With r2SCAN, we obtain for HfO₂ (hafnium dioxide) (P2₁/c) (baddeleyite-type, a < b < c setting, β = 100°, fully relaxed uniaxial tension in the [101̄] direction) a transverse strain (perpendicular to the load and to [010], at 1% tensile strain) of -0.1 %, a transverse strain (perpendicular to the load and to [010], at 2.5% tensile strain) of -0.5 %, a transverse strain (perpendicular to the load and to [010], at 5% tensile strain) of -1.2 %, a transverse strain (perpendicular to the load and to [010], at 7.5% tensile strain) of -2.0 %, a transverse strain (perpendicular to the load and to [010], at 8.8% tensile strain) of -2.4 % and a transverse strain (perpendicular to the load and to [010], at 10% tensile strain) of -2.9 %.
Calculations on H₂O adsorbate on NH₂-modified α-cristobalite SiO₂(101) (NH₂: 4.9 nm⁻²) (0.61 intact molecules per nm²) with r2SCAN+rVV10 (remark: the surface is metastable, as it has a lower form) yield a shortest hydrogen bond (O-H···N, from the adsorbate's H to the acceptor) of 2.21 Å and a largest change in O-H bond length on adsorption of 0.011 Å.
With r2SCAN+rVV10, we obtain for the etch step *In + *OH + HBr(g) → *In-Br + H2O(g) (HBr turning OH into H2O, with its Br going to In) on amorphous InGaZnO₄ with a surface OH concentration of 6.9 × 10¹⁴ cm⁻² (1.16 nm² surface cell) (remark: one patch of a glass that a learned potential made; the surface is metastable, as it has a lower form) a zero-point correction to the adsorption energy before reaction of 0.05 eV and a zero-point correction to the reaction energy (from the separated reactants to the separated products) of 0.06 eV.
Calculations on Li_Si in β-trisilicon tetranitride (P6₃/m) with r2SCAN with HSE06 band edges (remark: a charge may not be stable; the carriers may be the host's own; the host's gap may be too narrow) yield a transition level above valence band (+3/0) of 0.23 eV and a transition level below conduction band (+3/0) of 5.53 eV.
Calculations on an Ni atom at an interstitial site inside a suspended 2H-WSe₂ monolayer with HSE06 (remark: the same atoms are lower as another defect; such sites, shapes and spins missed their lab check) yield a net spin moment (charge 0) of 0.0 μB, a distance from the Ni atom to its nearest neighbour, Se (charge 0) of 2.24 Å, a Bader charge of the Ni atom (charge 0) of -0.21 e, a net spin moment (charge -1) of 1 μB, a distance from the Ni atom to its nearest neighbour, Se (charge -1) of 2.23 Å and a Bader charge of the Ni atom (charge -1) of -0.17 e.
Calculations on Zn_Ge in alpha-germanium(II) selenide (Pnma) with r2SCAN+rVV10 with HSE06 band edges (remark: such peaks were too low in GaN) yield an emission peak if radiative (hole capture at charge -2) of 0.63 eV.
With r2SCAN, we obtain for B trapped at a vacancy of Os in OsAl (Pm3̄m) (B coordinated by 7 Os and 1 Al, one Al displaced from its site onto the Os sublattice, vacancy formation energy included, B from B₂H₆ with H₂ as by-product, removed Os referenced to elemental Os) (remark: not checked against measurements) a solution energy (without zero-point energy) of 2.03 eV and a solution energy (with zero-point energy) of 1.64 eV.
With r2SCAN+rVV10//rev-vdW-DF2, we obtain for the reaction Co(iPr-dad)2(g) + 2 SiH4(g) → CoSi2(s) + 2 CH3CN(g) + 6 C2H2(g) + 8 H2(g) + 2 NH3(g) (iPr-dad: 1,4-diisopropyl-1,4-diazabutadiene) (remark: this method missed its lab check, putting depositions too far uphill) an electronic reaction energy of 17.64 eV, a reaction free energy with each gas at 1 bar (200 °C) of 5.35 eV, a reaction free energy with each gas at 1 bar (300 °C) of 3.16 eV and a reaction free energy with each gas at 1 bar (400 °C) of 0.95 eV.
With CCSD(T)//PBE0-D3(BJ), we obtain for the gas-phase reaction SnCl3(OSiH3) → SnCl2(OSiH3) + Cl a bond dissociation enthalpy at 298 K of 351.4 kJ/mol.
With r2SCAN+rVV10, we obtain for rock salt Al0.67Sc0.33N with O on 12.5% of the anion sites and compensating vacancies on 4.17% of the cation sites (stress-free, one quasi-random Al30Sc16N42O6 cell) (remark: not checked against measurements) a lattice constant a of 4.210 Å.
Calculations on the gas-phase reaction La(NH2)3 → La(NH2)2 + NH2 with PBE0-D3(BJ) yield a La-N distance to the leaving ligand in the reactant of 2.278 Å, a total Wiberg-Mayer bond order to the leaving ligand of 1.04, a relaxed force constant of the bond that breaks of 187 N/m, a Bader charge on the leaving ligand in the reactant of -0.69 e and an electronic dissociation energy to unrelaxed fragments of 394 kJ/mol.
With rev-vdW-DF2, we obtain for the reaction SiF3* → SiF2* + F* on Si-terminated NiSi2(111) a Si-F distance in the transition state (breaking bond) of 1.84 Å, a magnitude of the transition state's imaginary frequency (rigid slab) of 66 cm-1, a net Bader charge on the adsorbate in the transition state of -0.39 e and a zero-point correction to the forward barrier of -0.03 eV.
Calculations on the initial uptake of bis(cyclopentadienyl)ruthenium after the inhibitor trimethoxy(propyl)silane (100 Pa; a full layer wherever it stays) on clean TiN(100) versus NH₂/NH-terminated amorphous Si₃N₄ (4.3 and 4.3 nm⁻², respectively) (precursor supplied at 10 Pa) with transition-state theory on optB88-vdW//r2SCAN+rVV10 (no better than guessing on published processes) (remark: r2SCAN+rVV10 missed its lab check on sticking probabilities; first steps on ideal surfaces, not a film's selectivity; one patch of a glass that a learned potential made; the limits are for a further step that takes 1 s or no time; the slab has a lower form; this approach missed its lab check on selectivity) yield a lower limit of log10 of the uptake rate on TiN(100) over that on Si3N4 (250 °C) of 8.9, a lower limit of log10 of the uptake rate on TiN(100) over that on Si3N4 (350 °C) of 7.7, a upper limit of log10 of the uptake rate on TiN(100) over that on Si3N4 (250 °C) of 12.5 and a upper limit of log10 of the uptake rate on TiN(100) over that on Si3N4 (350 °C) of 10.7.
With r2SCAN, we obtain for Au on W's site at the top of the slip by 1/2[11-1] on (112) in W (wolfram) (Im3̄m) (remark: not checked against measurements; the reference site may not be converged) a segregation energy (on the site nearest the fault plane, negative if bound) of -1.476 eV.
With CCSD(T)//ωB97X-D3(BJ), we obtain for gas-phase ligand exchange between WF₆ and SiH₂Cl₂ to form WHF₅ and SiHCl₂F (remark: not checked against measurements; its basis overbinds saddles with such heavy atoms, so the barrier is probably too low) an activation enthalpy at 298 K (from separated reactants, singlet path) of 101.1 kJ/mol.
With HSE06+rVV10 on r2SCAN+rVV10 geometries, we obtain for one Cu atom on free-standing pristine monolayer 1H-WSe2, at 6% biaxial tension (remark: not checked against measurements) a barrier to pass through the sheet from where it lands of 0.85 eV.
Calculations on CH₂CO(ads) on Ru(101̄1) with rev-vdW-DF2 (remark: this method missed its lab check on binding energies) yield a harmonic free energy of adsorption at 10 Pa (200 °C) of -1.18 eV, a harmonic free energy of adsorption at 10 Pa (300 °C) of -0.90 eV and a harmonic free energy of adsorption at 10 Pa (400 °C) of -0.62 eV.
With r2SCAN+rVV10, we obtain for the band of the bend of SiH bonded to three Si (mixed with the wag of PH2 bonded to Si; 7 modes per cell) at the reacting site after the step PH3(g) → PH2* + H* (at two bonded surface atoms (bare Si and bare Si)) on otherwise H-saturated Si(110) surface (cell area 1.3 nm²) (remark: not checked against measurements; this method's intensities are noisy on Si and Ge, and weak ones by twofold or more; the product may have lower forms) an infrared intensity (per cell, field normal to the surface) of 6.7 km/mol.
With ωB97M-V//ωB97X-D3(BJ), we obtain for the gas-phase dissociative electron attachment e⁻ + Mo(cod)(CO) → Mo(CO)⁻ + cod (cod: 1,5-cyclooctadiene) (remark: not checked against measurements; a ground state's spin is unsure; spin-contaminated) a thermochemical threshold energy at 0 K of 1.80 eV.
Calculations on BBB adsorbate on Ru/Si-terminated RuSi(110) in the CsCl structure with optB88-vdW//rev-vdW-DF2 (remark: the same calculation in rev-vdW-DF2 missed its lab check; the surface itself rearranges) yield a formation energy (against BH3(g) and H2(g)) of -1.29 eV.
Calculations on B2 ScRu (Pm-3m) (r2SCAN structure) with r2SCAN + SOC + Boltzmann transport with a constant relaxation time (remark: the same calculation in r2SCAN missed its lab check on Hall coefficients for a constant mean free path) yield an ordinary weak-field Hall coefficient at 295 K (negative if electron-like) of 0.469 ×10⁻¹⁰ m³/C.
Calculations on Be_B in Al₇BN₈ (Cm) (alloy with ordered site occupancies) with DD-RSH-CAM (remark: a lower state may be missing; a charge may not be stable; a further charge may be stable; this method missed its lab check) yield a highest stable charge of 1 e.
With r2SCAN+rVV10, we obtain for hexafluorobutadiene adsorbed on bare Ni(111) (1.20 intact molecules per nm²) a shortest bond from adsorbate F to surface Ni of 2.19 Å, a shortest bond from adsorbate C to surface Ni of 1.90 Å, a largest change in C-C bond length on adsorption of 0.164 Å and a largest change in C-F bond length on adsorption of 0.124 Å.
Calculations on an isolated pair of neutral Sc and Au atoms (lowest electronic state found, relative to the separate atoms) with scalar-relativistic PBE0 (remark: not checked against measurements) yield an interaction energy (2.2 Å apart) of -2.032 eV.